formula & space group & method & result \\
\hline
Ca2VO4 & Pbam & r2SCAN+U & density 3.89 g/cm³; energy above competing phases 24 meV/atom \\
orthorhombic Ce$_{2}$Co$_{3}$Ge$_{5}$ & Ibam, orthorhombic & r²SCAN & elongation of the equilibrium shape 1.13; flatness of the equilibrium shape 1.028; share of the equilibrium shape on its main form of face 35 %; mean surface energy of the equilibrium shape 1.25 J/m²; formation energy of a 5 nm particle -0.373 eV per atom; sphericity of the equilibrium shape 0.94 \\
monoclinic SiCCl$_{3}$F$_{3}$ (100) surface & P2$_{1}$/c, monoclinic & r²SCAN & surface energy 0.0 J/m2 \\
In2SnS4 & C2/m & a search for surface states (r2SCAN) & calculated reach of empty surface states into the gap 0.00 eV; calculated reach of filled surface states into the gap 0.00 eV; calculated part of the gap that surface states fill 0.00 eV \\